{"formula": "amorphous InGaZnO4", "case": "O atom (bonded to 1 In, 1 Ga and 1 Zn; to 1 In, 1 Ga and 2 Zn without the defect; 2.33 Å from the defect) at an O vacancy with one H 2.3 Å away (charge -1; as H on metal; the missing O was bonded to 3 In and 1 Ga; the metals nearest to the vacant site are In at 1.9 Å, In at 1.9 Å, Ga at 2.1 Å, In at 2.6 Å and Ga at 3.6 Å)", "xc": "HSE06 on r²SCAN geometries", "remark": "such values missed their lab check; a learned potential made the glass; it may ionize in a larger cell; metals trap two of the electrons, and in HSE06 such forms are almost never as stable as charge +1", "¹⁷O quadrupolar coupling constant C_Q [MHz]": 4.60}
{"formula": "amorphous indium-zinc oxide (2:1 In:Zn)", "case": "H atom (neighbours In at 1.77 Å (which has 4 O), In at 2.26 Å (5 O); nearest O at 2.76 and 2.83 Å) at an O vacancy holding two H (charge +2; as one H on metal and a hydroxyl; the missing O was bonded to 4 In; nearest metals In at 2.1 Å, In at 2.3 Å, In at 2.3 Å, In at 2.7 Å and Zn at 3.7 Å)", "xc": "r²SCAN", "remark": "such values missed their lab check, which had only other elements; a learned potential made the glass", "C_Q (e²qQ/h) of ²H [MHz]": 0.063, "quadrupolar asymmetry parameter ηQ": 0.10}
{"formula": "insertion reaction SiHCl₃ + GeH₂ → GeH₂ClSiHCl₂ in the gas phase", "xc": "PW6B95-D3(BJ)//ωB97X-D3(BJ)", "remark": "the same calculation in ωB97M-V missed its lab check on activation energies", "activation enthalpy ΔH‡ at 298 K for the singlet pathway from isolated reactants [kJ/mol]": -1.8}
{"formula": "Q³ α-cristobalite SiO₂(101) surface (4.9 SiOH nm⁻²)", "case": "band of the bend of OH bonded to Ta (mixed with the torsion of OH bonded to Ta; Ta-O stretch of OH bonded to Ta; the highest in wavenumber of 3 such; one mode per cell) at the reacting site before the step Ta-O-H* + HfCl4 → Ta-O-HfCl3* + HCl (earlier: TaCl5 binds at O-H and loses Cl as HCl, then H2O replaces the grafted group's Cl with OH, releasing HCl (four times)), 1.6 nm² supercell", "xc": "rev-vdW-DF2", "remark": "not checked against measurements", "surface-normal component of the infrared intensity per cell [km/mol]": 0.1}
{"formula": "rock salt AlN with Mg on 16.7% of the cation sites and Ge on 16.7% of the cation sites", "case": "stress-free, one quasi-random Al32Mg8Ge8N48 cell", "xc": "r²SCAN+rVV10", "cell volume per cation [Å^3]": 17.18}
{"formula": "Pd at the coincidence interface of Ir(111) with O-terminated α-quartz SiO2(0001)", "case": "substituting on the most open Ir site, one solute atom per 0.83 nm², matched at 13:4 surface cells, rotated by 13.9°, SiO2 strained by -0.4% and -0.4%", "xc": "r²SCAN", "remark": "not checked against measurements; an idealized interface, with no sites tried inside the SiO2; the partner has distorted", "impurity segregation energy with respect to the substitutional position in bulk Ir (negative = attractive) [eV]": -0.92}
{"formula": "gaseous Ir(acac)", "case": "name: (acetylacetonato)iridium", "xc": "G0W0@ωB97X-D3(BJ)//ωB97X-D3(BJ)", "remark": "not checked against measurements", "electron binding energy of occupied level 19, numbered downward from the highest with degenerate levels taken together [eV]": 19.7, "electron binding energy of occupied level 20, numbered downward from the highest with degenerate levels taken together [eV]": 22.8, "electron binding energy of occupied level 21, numbered downward from the highest with degenerate levels taken together [eV]": 24.1, "electron binding energy of occupied level 22, numbered downward from the highest with degenerate levels taken together [eV]": 24.9, "electron binding energy of occupied level 23, numbered downward from the highest with degenerate levels taken together [eV]": 32.0}
{"formula": "bare AlN(10-10)", "case": "F atom (bonded to C; F-C 1.34 Å; one of 6 alike) of intact adsorbed octafluorocyclobutane, coverage 1.08 per nm²", "xc": "r²SCAN ΔSCF on r²SCAN+rVV10 geometries", "remark": "not checked against measurements", "ΔBE_initial(F 1s) vs. F bonded to C in C₄F₈(g) [eV]": 0.50}
{"formula": "beta-Si3N4", "sg": "P63/m", "case": "Hf on Si's site next to a vacancy of N, charge -2, spin 1/2, on the N site with 3 Si at a mean 1.74 Å, about Cs symmetry, nucleus: Si with 4 N at 1.68 to 1.76 Å, 3.06 Å from the atom with the most spin", "xc": "r²SCAN on HSE06 geometries", "remark": "the isotropic part lacks core polarization", "Si-29 contact hyperfine constant [MHz]": -8.30, "A_dip(²⁹Si) (A∥ = A_iso + 2A_dip) [MHz]": -2.79}
{"formula": "interstitial O near the HfSiO₄/Si(001) interface", "case": "0.5 Å deep on the Si side of interface 2, lower Si(001)/HfSiO₄, 3 Si bonds at q = +2, 2 Si bonds at q = -2", "xc": "HISS", "remark": "one site in one model; one charge is only metastable; its rebonding leaves an atom further out short of a bond; the same calculation in HSE06 missed its lab check", "thermodynamic transition level ε(0/-1) relative to the Si valence band maximum [eV]": 4.35, "thermodynamic transition level ε(0/-2) relative to the Si valence band maximum [eV]": 2.79}
{"formula": "oxygen-vacancy–hydrogen complex near the interface of Al₂O₃-capped cation-terminated In₀.₅Ga₀.₅As(001)", "case": "0.1 Å inside In₀.₅Ga₀.₅As from interface 1, the cation-terminated top In₀.₅Ga₀.₅As (001) surface capped by Al₂O₃", "xc": "r²SCAN", "remark": "one site in one model; one charge is only metastable; the passivant doesn't stay bonded at the defect; includes a wider rearrangement of the stack; the same calculation in HSE06 missed its lab check", "ε(+3/+1) − E_VBM, In₀.₅Ga₀.₅As [eV]": -0.81}
{"formula": "amorphous indium-gallium oxide (3:1 In:Ga)", "case": "O atom (neighbours In at 2.10 Å (which has 5 O), In at 2.14 Å (5 O), In at 2.18 Å (5 O); 2.86 Å from the defect) at an O vacancy (charge +2; the missing O was bonded to 4 In; nearest metals In at 2.2 Å, In at 2.4 Å, In at 2.7 Å, In at 2.7 Å and In at 3.3 Å)", "xc": "LAK with a full core hole on r²SCAN geometries", "remark": "such values missed their lab check; a learned potential made the glass; includes a lasting rearrangement of the glass", "O K-edge XAS onset shift vs. the same atom in the defect-free structure [eV]": -0.80, "shift in the center of gravity of the O K-edge absorption relative to the same atom without the defect [eV]": 0.03}
{"formula": "aqueous [Ta(C4H3O5)(OH)3]⁻", "case": "octahedral, singlet, ligand bound by 1 alcohol O and 2 carboxyl O; ligand, in any protonation state: L-malate", "xc": "B3LYP-D4/C-PCM with 12 explicit outer waters", "average tantalum–alcohol O bond length [Å]": 2.003, "mean length of the Ta–O bonds to the ligand's carboxyl donors [Å]": 2.190, "mean Ta–O(hydroxido) bond length [Å]": 1.913, "number of solute–H···OH₂ hydrogen bonds to the outer waters": 3, "no. of H-bonds accepted from outer H₂O": 7}
{"formula": "initially clean Si(100)-p(2×2) (asymmetric dimers) with 6.8 HCl/nm² added", "case": "recoil ejection of Si2HCl3 from the surface, outward momentum normal to the surface imparted to the entire Si₂HCl₃ moiety, attached via 2 Si–Si bonds with its Si lying 3.16 Å beneath the topmost atom, 1.18 nm² simulation cell, 0 K", "xc": "r²SCAN+rVV10 on r²SCAN geometries", "remark": "the same calculation in r2SCAN missed its lab check on differences between elements' cohesive energies", "neutral Si₂HCl₃ removal energy at frozen geometry [eV]": 5.49}
{"formula": "a-In–Ga–Zn–O with cation ratio In:Ga:Zn = 2:1:3", "case": "In atom (with a share of the trapped electrons; neighbours O at 2.08, 2.21, 2.22 and 2.32 Å; nearest metal Zn at 2.71 Å; 2.45 Å from the defect) at an O vacancy holding one H (charge -1; as H on metal; the missing O was bonded to 2 In and 1 Ga; nearest metals Ga at 2.0 Å, In at 2.4 Å, In at 2.4 Å, Zn at 3.1 Å and Ga at 3.1 Å)", "xc": "r²SCAN ΔSCF", "remark": "not checked against measurements; a learned potential made the glass; it may ionize in a larger cell; metals trap two of the electrons, and in HSE06 such forms are almost never as stable as charge +1; includes a lasting rearrangement of the glass; without the cell's charged background, about 0.2 eV higher per unit of positive charge", "In 3d core-level shift (CLS) from the mean In binding energy in the pristine film [eV]": -0.28}
{"formula": "adsorbed H₂ on Ru(101̄5) bearing 1.2 preadsorbed 4-isopropyltoluene (p-cymene) molecules per nm²", "case": "1.69 nm² cell, cymene: p-cymene", "xc": "rev-vdW-DF2", "remark": "an adsorbed state may be short-lived; it may split as it lands", "sum of net atomic Bader charges over the adsorbate [e]": -0.12, "change in work function due to adsorption [eV]": -0.21, "upper end of the adsorbate's harmonic vibrational spectrum [cm^-1]": 2118}
{"formula": "gas-phase dissociation Zn(NMe2)2⁺ → Zn(NMe2) + NMe2⁺ (rearranged)", "xc": "ωB97M-V//ωB97X-D3(BJ)", "remark": "not checked against measurements", "ΔE of dissociation at 0 K [eV]": 1.32}
{"formula": "amorphous In-Ga oxide (In:Ga = 1:5)", "case": "O atom (bonded to 3 Ga at 1.82 to 2.02 Å), defect-free, quenched sample 7", "xc": "LAK on r²SCAN geometries", "remark": "such values missed their lab check; a learned potential made the glass", "¹⁷O quadrupolar coupling constant C_Q [MHz]": 4.47}
{"formula": "a shorted capacitor of polar (Pca21) ZrO2 (001) between W(110) electrodes", "case": "8 cation planes thick, bcc W strained to fit the film, abrupt single-domain model, polarization counted from cubic fluorite, with 1/2 O removed and 1/2 N added for each outermost cation at its top interface, polarized away from the top interface", "xc": "r²SCAN+rVV10", "remark": "not checked against measurements", "ΔΦBn (top interface, vs. stoichiometric interface) [eV]": -0.12}
{"formula": "single-layer WS₂ nanosheet", "case": "one impact of a neutral 25 eV Ar atom, normal incidence, aimed 0.1 Å from the highest W atom, path passing 1.77 Å from one top S and 1.80 Å from another, slab at 0 K, depth below the host's highest atom (negative above)", "xc": "r²SCAN molecular dynamics", "remark": "one trajectory, not a mean", "potential energy change ΔV at 48.3 fs along the trajectory [eV]": 15.24, "potential energy change ΔV at 63.7 fs along the trajectory [eV]": 13.24, "potential energy change ΔV at 76.7 fs along the trajectory [eV]": 14.22, "potential energy change ΔV at 88.8 fs along the trajectory [eV]": 14.29, "potential energy change ΔV at 100.4 fs along the trajectory [eV]": 12.62, "potential energy change ΔV at 111.8 fs along the trajectory [eV]": 9.77}
{"formula": "a Ge dangling bond (backed by two Ge and one O) with added O near the interface of GeO2 on Ge(001)", "case": "0.8 Å into the Ge from interface 1", "xc": "HSE", "remark": "one site in one model; shallow levels aren't counted; a lower structure may be missing; the passivant also bonds to other atoms; includes a wider rearrangement of the stack; its depth differs with its charge", "stable charge state at the Ge VBM [e]": 1, "q at EF = E_CBM of Ge [e]": -1}
{"formula": "zinc-blende InP", "sg": "F-43m", "case": "Se on P's site next to a vacancy of In, charge -1, spin 1/2, about Cs symmetry, nucleus: P with 4 In at 2.56 to 2.57 Å, 4.05 Å from the atom with the most spin", "xc": "PBEsol on HSE06 geometries", "Voronoi atomic spin population ρ [electrons]": 0.043}
{"formula": "bare Cu(111)", "case": "surface Cu atom (bonded to 9 Cu, and to N of the adsorbate; 0.3 Å above the adsorbate-free surface's top heavy atom; one of 3 alike) beside intact adsorbed Mo(NtBu)2(NMe2)2, coverage 0.67 per nm²", "xc": "r²SCAN+rVV10", "lower end of the Cu–Cu bond-length range [Å]": 2.52, "length of the longest copper–copper bond [Å]": 2.68, "Cu(surface)-N(adsorbate) bond distance [Å]": 2.10}
{"formula": "alpha-Al₂O₃", "sg": "R3̄c, #167", "case": "Mn interstitial defect, net charge: +3, number of unpaired electrons: 2", "xc": "r²SCAN + T-matrix", "remark": "not checked against measurements; the defect's scattering is probably a little low; a charged defect's resonance can depend on the cell's size; leaves out scattering by the defect's spin or reorientation", "f_res,min from the phonon scattering phase shifts, sharp or broad resonance [THz]": 6.5}
{"formula": "IrO₂", "sg": "P4₂/mnm, #136", "case": "Pt interstitial defect", "xc": "r²SCAN", "Pt Bader charge [e]": 0.69, "magnetic moment on the Pt atom [μB]": 0, "relaxation volume [Å^3]": 13.1, "d_min(Pt-O) [Å]": 1.95, "d_min(Pt-Ir) [Å]": 2.45}
{"formula": "MoCl₅ on the (0001) face of hydroxylated hexagonal La₂O₃ with 10.0 OH/nm²", "case": "intact molecule, surface coverage 0.83 nm^-2", "xc": "ωB97M-V//r²SCAN+rVV10", "remark": "not checked against measurements; one of several forms of this termination; the surface is metastable, as it has a lower form; a bond of the surface opens", "adsorption energy E_ads (negative = exothermic) [eV]": -4.77}
{"formula": "HfSiO₄", "sg": "I4₁/amd, #141", "case": "Hf-site Fe, charge 0, spin 3, about C1 symmetry, nucleus: Si with 4 O at 1.59 to 1.67 Å, 3.28 Å from the atom with the most spin", "xc": "HSE", "remark": "the ground state is unsure", "Voronoi atomic spin population ρ [electrons]": -0.010, "s-projected spin magnetization within the atom's PAW sphere [electrons]": -0.003, "integrated p spin density inside the atomic PAW sphere [electrons]": -0.009, "integrated d spin density inside the atomic PAW sphere [electrons]": -0.002}
{"formula": "Al(CH₃)₂* on Al/Rh-terminated RhAl(110) precovered with 9.9 Al*/nm²", "case": "1.01 nm² surface supercell", "xc": "rev-vdW-DF2", "shortest Al–Rh bond length between adsorbate and surface [Å]": 2.62, "d_min(Al_ads-Al_surf) [Å]": 2.85, "shortest C–Al bond length between adsorbate and surface [Å]": 2.55, "longest Al-C bond length in the adsorbate [Å]": 2.06, "longest C-H bond length in the adsorbate [Å]": 1.12}
{"formula": "polar Pca2₁ phase of ZrO₂ with 6.25 cat.% In and compensating vacancies on 1.56% of O sites", "case": "in-plane cell vectors of the polar phase's (111) plane scaled by 0% biaxial strain, own orientation of lowest energy, one special quasi-random Zr₃₀In₂O₆₃ cell", "xc": "LDA", "remark": "not checked against measurements", "smallest of the three pseudocubic lattice parameters [Å]": 5.024, "intermediate pseudo-cubic cell parameter [Å]": 5.045, "max(apc, bpc, cpc) [Å]": 5.220}
{"formula": "Ti₅Si₃", "sg": "P6₃/mcm, #193", "case": "migration of the Rh interstitial", "xc": "r²SCAN", "remark": "a structure wasn't relaxed in its final electronic state", "μ(Rh) at the transition state [μB]": 0, "relaxation volume ΔV_rel at the transition state [Å^3]": 16.3, "minimum Rh-Ti distance at the transition state [Å]": 2.31, "minimum Rh-Si distance at the transition state [Å]": 2.68}
{"formula": "4H-SiC", "sg": "P6₃mc, #186", "case": "C-site N next to a missing C atom, hexagonal and quasi-cubic C sites, net spin 0 μB at charge +1 and 1 μB at charge 0, metastable configuration at charge +1", "xc": "HSE", "remark": "such barriers missed their lab check, and real ones can be far lower", "activation barrier for capture of an electron at charge +1, Marcus model [eV]": 0.34, "ΔEb for hole capture, q = 0 (classical, from potential energy curves along the configuration coordinate) [eV]": 0.90, "hole capture barrier from Marcus theory (initial charge state 0) [eV]": 0.54}
{"formula": "TaN", "sg": "P-62m", "case": "He trapped at a vacancy of N, He next to 3 Ta and 1 N", "xc": "RPBE on rescaled r²SCAN geometries", "remark": "not checked against measurements", "binding energy Eb between the vacancy and the He interstitial (zero-point vibrations omitted, positive if binding is favourable) [eV]": 1.05, "zero-point-corrected vacancy binding energy E_bind of interstitial He (ZPE from r2SCAN, positive when binding is favorable) [eV]": 1.03}